Calculated properties

HfNb2WO10 (P4), at 10 GPa by PET-OMAD-S+D3(BJ) (machine-learned potential) -> volume 11.6 Å³ per atom